DFT results

The (100) surface of CsNaPtAs2 (Cmcm) (6.8 Å film) was studied in HISS, where its calculated VBM–CBM gap equals 1.5 eV.
Within r2SCAN, substitutional Hg on the Cd site in BeCdGe2P4 (I-4) (1 in every 5 substituted) is found to have an a-axis lattice constant of 5.441 Å, a cell length c of 10.74 Å, an average distance from the dopant site to its 4 nearest neighbors of 2.498 Å and a volume change per atom of -0.064 %.
Within r2SCAN, a (0001) film of Mn2Ga2Si (about 10 Å thick (on the ordered crystal's own axes), with Al for the outermost Ga) is found to have a net spin moment of 0.9 μ_B/atom.
Within PBEsol, the (110) surface of NaAlSe2 (I-42d) (9.4 Å film) (remark: doubtful: this method may have relaxed the cell to another structure than the given one) is found to have a surface energy per unit area of 0.4 J/m^2.
Within r2SCAN, substitutional Hf on the Nb site in Nb4O5 (P4_2/nmc) (1 in every 16 substituted) (remark: doubtful) is found to have a substitutional energy of -1.3 eV.
HfTiNiSi3 (Pm) was studied in PBEsol+DMFT, where its calculated VBM–CBM gap equals 0.0 eV.
Within LDA+U, UPb2TeO8(001) surface (P2_1/c) (7.9 Å thick) is found to have a surface energy per unit area of 0.8 J/m^2.
Within PBEsol, neutral Al on the Co site in CoAl2 (P4/mmm) (supercell of 24 atoms, under aluminum-rich conditions) is found to have an E_f of 1.3 eV.
Within r2SCAN, a neutral missing In atom (6-fold site) in ordered In2.5Ga0.5S4 (I-4) (periodic cell with 28 atoms) is found to have a density of states within about 0.4 eV of the Fermi energy of 0.107 states/eV per atom.
Within r2SCAN, AgHg2BSe4(100) surface (I-4) (14.4 Å thick) is found to have a surface energy per unit area of 0.4 J/m^2.
Al2BP2As (I-4m2) was studied in PET-OMAD-S+D3(BJ) (machine-learned potential), where its atomic volume equals 17 Å^3/atom.
Substitutional Nb on the Zr site in Ti4Zr2C5 (C2/m) (1 in every 6 substituted) was studied in PBEsol, where its substitutional energy equals 0.7 eV.